[r²SCAN+rVV10] amorphous-phase Hf2Si2O5N2, reaction Si-O + H2 → Si-H + H-O of one molecule with one Si-O bond, at one 1.63 Å bond picked for a low product, with the attacked Si bonded to 1 O and 3 N, and the leaving O to 1 Si and 2 Hf at angles of 123° and 126° to the bond (remark: a learned potential made the glass): ZPE(pre-reaction complex) − ZPE(free molecule) − ZPE(empty glass) = 0.11 eV
[r²SCAN+rVV10] a-SiOₓ (x = 1.5, Si44O66 model), reaction Si-O + NH3 → Si-NH2 + H-O of one molecule with one Si-O bond, at one 1.63 Å bond picked as typical, with the attacked Si bonded to 4 O, and the leaving O to 2 Si at an angle of 156° to the bond (remark: the glass is a bond-switching model): ZPE(pre-reaction complex) − ZPE(free molecule) − ZPE(empty glass) = 0.09 eV, ZPE(TS) − ZPE(free gas) − ZPE(empty glass) = 0.07 eV, zero-point vibrational energy correction to the reaction energy (isolated molecule and bare glass as reactants) = 0.09 eV
[r²SCAN+rVV10] amorphous-phase WO3, reaction W-O + H2 → W-H + H-O of one molecule with one W-O bond, at one 1.69 Å bond picked as typical, with the attacked W bonded to 5 O, and the leaving O to 1 W (remark: a learned potential made the glass; its cells are open ones, with large voids): ZPE(pre-reaction complex) − ZPE(free molecule) − ZPE(empty glass) = 0.07 eV
[r²SCAN+rVV10] amorphous-phase La2O3, reaction La-O + NH3 → La-NH2 + H-O of one molecule with one La-O bond, at one 2.36 Å bond picked as typical, with the attacked La bonded to 6 O, and the leaving O to 4 La at angles of 100°, 120° and 133° to the bond (remark: a learned potential made the glass; other bonds change too): ZPE(pre-reaction complex) − ZPE(free molecule) − ZPE(empty glass) = 0.11 eV
[r²SCAN+rVV10] amorphous organosilicate dielectric (SiCOH) averaging 0.33 methyl groups per silicon atom (simulated as Si30C10O55H30), reaction Si-O + CH3OH → Si-OCH3 + H-O of one molecule with one Si-O bond, at one 1.64 Å bond picked as typical, with the attacked Si bonded to 3 O and 1 C, and the leaving O to 2 Si at an angle of 132° to the bond (remark: the glass is a bond-switching model): ZPE(pre-reaction complex) − ZPE(free molecule) − ZPE(empty glass) = 0.04 eV, ZPE(TS) − ZPE(free gas) − ZPE(empty glass) = -0.06 eV, zero-point vibrational energy correction to the reaction energy (isolated molecule and bare glass as reactants) = 0.05 eV
[r²SCAN+rVV10] amorphous Zn2SiO4, reaction Si-O + H2 → Si-H + H-O of one molecule with one Si-O bond, at one 1.6 Å bond picked as typical, with the attacked Si bonded to 4 O, and the leaving O to 1 Si and 2 Zn at angles of 96° and 149° to the bond (remark: a learned potential made the glass): ZPE(pre-reaction complex) − ZPE(free molecule) − ZPE(empty glass) = 0.13 eV
[r²SCAN+rVV10] amorphous LaAlO3, reaction La-O + H2 → La-H + H-O of one molecule with one La-O bond, at one 2.5 Å bond picked as typical, with the attacked La bonded to 8 O, and the leaving O to 1 Al and 3 La at angles of 92°, 98° and 104° to the bond (remark: a learned potential made the glass; other bonds change too; includes a lasting rearrangement of the glass): ZPE(pre-reaction complex) − ZPE(free molecule) − ZPE(empty glass) = 0.18 eV, zero-point vibrational energy correction to the reaction energy (isolated molecule and bare glass as reactants) = 0.18 eV
[r²SCAN+rVV10] amorphous-phase Y2Si2O7, reaction Si-O + NH3 → Si-NH2 + H-O of one molecule with one Si-O bond, at one 1.65 Å bond picked for a low product, with the attacked Si bonded to 4 O, and the leaving O to 1 Si and 2 Y at angles of 92° and 122° to the bond (remark: a learned potential made the glass; other bonds change too): ZPE(pre-reaction complex) − ZPE(free molecule) − ZPE(empty glass) = 0.19 eV, zero-point vibrational energy correction to the reaction energy (isolated molecule and bare glass as reactants) = 0.13 eV
[r²SCAN+rVV10] amorphous-phase Si2N2O, reaction Si-N + H2S → Si-SH + H-N of one molecule with one Si-N bond, at one 1.73 Å bond picked as typical, with the attacked Si bonded to 1 O and 3 N, and the leaving N to 3 Si at angles of 108° and 111° to the bond (remark: a learned potential made the glass): ZPE(pre-reaction complex) − ZPE(free molecule) − ZPE(empty glass) = 0.10 eV
[r²SCAN+rVV10] amorphous SiOC (9 at.% C, no H, modeled as Si42C10O64), reaction Si-O + H2S → Si-SH + H-O of one molecule with one Si-O bond, at one 1.67 Å bond picked as typical, with the attacked Si bonded to 3 O and 1 C, and the leaving O to 2 Si at an angle of 131° to the bond (remark: the glass is a bond-switching model): ZPE(pre-reaction complex) − ZPE(free molecule) − ZPE(empty glass) = 0.05 eV, zero-point vibrational energy correction to the reaction energy (isolated molecule and bare glass as reactants) = 0.18 eV
[r²SCAN+rVV10] amorphous-phase La2Si2O7, reaction Si-O + NH3 → Si-NH2 + H-O of one molecule with one Si-O bond, at one 1.64 Å bond picked for a low product, with the attacked Si bonded to 4 O, and the leaving O to 1 Si and 2 La at angles of 86° and 165° to the bond (remark: a learned potential made the glass; other bonds change too): ZPE(pre-reaction complex) − ZPE(free molecule) − ZPE(empty glass) = 0.11 eV, zero-point vibrational energy correction to the reaction energy (isolated molecule and bare glass as reactants) = 0.12 eV